First-principles data

DFT (r2SCAN) run on Sc2TeS2(100) surface [Fdd2, no. 43] finished: surface energy per unit area = 0.3 J/m²